At the PBE level, Zn substituting for Al in GaAlSb2 (space group R3m) (1 in 7) shows a calculated max. energy gap near E_F of 0.371 eV and a calculated highest occupied to lowest unoccupied eigenvalue gap of 0.000 eV.
According to PBE0@PBE, neutral antisite germanium on the silicon sublattice (next to 4 Si) in GeSi₃ (space group P-4m2) (32 atoms per supercell) has a calculated max. energy gap near E_F of 1.520 eV and a calculated highest occupied to lowest unoccupied eigenvalue gap of 1.520 eV.